When ordered PtS0.5Se1.5 (P-3m1, trigonal) (P-3m1 atomic arrangement with 12% mixed pairs) is calculated with PBE+D3(BJ), the density of electronic states g(E) within roughly 0.4 eV on either side of the Fermi level is 0.230 states/eV per atom and the energy per atom referenced to the P-3m1-ordered phase with 25% unlike pairs is -0.653 meV atom⁻¹. We ran PBEsol on Ti2B (Fd-3m) (on the lattice of Ti2C) and found that its density of electronic states g(E) within roughly 0.4 eV on either side of the Fermi level is 0.896 states/eV per atom.